crystal & case & functional & remark & result \\
\hline
wurtzite ZnO with Li on 4.17% of the cation sites and B on 4.17% of the cation sites & stress-free, one quasi-random Zn44Li2B2O48 cell & hybrid DFT (HSE06) & the same calculation in r2SCAN+rVV10 missed its lab check & in-plane optical dielectric constant (perpendicular to c) 3.66; high-frequency relative permittivity ε∞ along c 3.71 \\
dissociative electron attachment to gas-phase TaF(NH2) producing TaF⁻ and NH2 & - & ωB97M-V//ωB97X-D3(BJ) & not checked against measurements; a ground state's spin is unsure & thermodynamic threshold energy at 0 K 3.94 eV \\
Ce-doped monoclinic Hf0.5Zr0.5O2 (P21/c) with 12.5% of cation sites substituted & film constrained in plane to the (001) net of the polar phase, biaxially strained by 0%, own lowest-energy orientation, alloy modeled by one Hf14Zr14Ce4O64 SQS & r²SCAN+rVV10 & not checked against measurements & smallest of the three pseudocubic lattice parameters 5.093 Å; middle pseudocubic lattice parameter 5.289 Å; longest pseudocubic axis 5.307 Å \\
bare (110) face of RuAl & C atom (bonded to 2 O and C, and to Ru of the surface) of intact adsorbed CF3COOH, θ = 1.00 nm⁻² & r²SCAN+rVV10 & - & min. C-O bond distance 1.36 Å; longest C-O bond distance 1.43 Å; bonded C–C distance 1.52 Å; C(adsorbate)-Ru(surface) bond distance 2.05 Å; z coordinate relative to the highest non-hydrogen atom of the slab without adsorbate 2.0 Å \\